DFT results

At the r2SCAN+rVV10 level, a top In atom (originally bonded to 5 O) carrying 3 hfac (the surface has 3 H on its O atoms) on bare bixbyite In2O3(111) (1.78 nm² cell) (remark: a state may be metastable; crowded by its periodic images) shows a Bader charge q of the indium atom of 2.04 e, a Q_Bader(ligands, total) of -2.49 e, an outward displacement Δz of the indium atom of 1.19 angstrom, a d_min(In–surface) of 2.08 angstrom and a residual coordination number of the In atom to the surface of 3.